Simulation summary

formula & space group & case & functional & remark & result & lab value \\
\hline
MoP2 & Cmc21 & (010) surface, 5.6 Å film & PBE & - & work function 5.0 eV & - \\
wurtzite BeO & - & (11$\bar{2}$0)-oriented surface, 13.5 Å thick & PW91 & - & calculated band gap 6.0 eV & bulk BeO (P63mc): band gap = 10.4 eV \\
monoclinic InSc$_{2}$Y$_{2}$N$_{5}$ & C2/m & - & r²SCAN & doubtful: it includes the strain energy of another functional's geometry & formation energy -1.6 eV/atom & - \\
hexagonal W$_{2}$CSi & P$\bar{6}$m2 & (11$\bar{2}$0)-oriented surface, 7.4 Å thick & r²SCAN & - & density of states within about 0.2 eV of the Fermi level 0.440 states/eV per atom & - \\
CsCl-type CoSi & Pm$\bar{3}$m & (110)-oriented surface, 9.7 Å thick & PBEsol & - & mean distance to the nearest neighbour 2.324 Å; distance between the film's outermost nuclei 7.972 Å; shortest distance between two atoms 2.267 Å & - \\
rhombohedral MnO & R$\bar{3}$m & neutral oxygen vacancy, 28-atom supercell & PBE & - & net spin moment of the cell 0.000 μB; largest spin moment on one atom 4.038 μB & - \\
GeSb2SeTe3 & R3m & sheet, 1 layer & rev-vdW-DF2 & doubtful & electron affinity 5.0 eV & - \\
Zr4AuP & P4/mcc & (101) surface, 4.1 Å film & PET-OMAD-S (machine-learned potential) & - & surface energy 1.6 J/m2 & - \\
γ-InSe & R3m & 2D form, 1 ML & PBE+D3(BJ) & - & mean electron effective mass 0.18 m_e & - \\
PtZn & - & thin (001)-oriented layer, t ≈ 7 Å, outermost Pt atoms replaced with Hg & PW91 & - & calculated band gap 0.0 eV & - \\
orthorhombic Al$_{12}$W$_{2}$NbTi & Fmmm & - & LDA & - & density of states within about 0.4 eV of the Fermi level 0.328 states/eV per atom & - \\
Ga2Al4PAs5 & P3m1 & - & PET-OMat-S (machine-learned potential) & - & shear modulus (Hill average) 40.82 GPa; Young's modulus (Hill average) 101.7 GPa; elastic constant C11 128.3 GPa; elastic constant C12 39.90 GPa; elastic constant C13 31.46 GPa; elastic constant C33 136.7 GPa & - \\
tetragonal NbTiCN & P4/mmm & tungsten substituting for niobium, 1/8 substitution & PBEsol & - & density of states within about 0.4 eV of the Fermi level 0.389 states/eV per atom & - \\
CoNiB2 & Amm2 & (010) surface, 7.3 Å film & PBE & - & surface energy 2.7 J/m2 & - \\
rhombohedral TiPrO$_{3}$ & R$\bar{3}$c & - & PBE & - & volume 12 Å³/atom & - \\
tetradymite-type Bi$_{2}$Te$_{2}$Se & - & 2D form, 1 ML & PET-OMat-S+D3(BJ) (machine-learned potential) & - & formation energy -0.2 eV/atom & - \\